Simulation summary

1. Hf3TaSb4 in R3, #146: DFT-PBEsol density of states within about 0.4 eV of the Fermi level 0.391 states/eV per atom, shear modulus (Hill average) 66.60 GPa, Young's modulus (Hill average) 170.7 GPa, highest zone-centre vibration of the computed cell 207.1 cm⁻¹, Poisson's ratio (Hill average) 0.282, longitudinal speed of sound in a polycrystal 4.284 km/s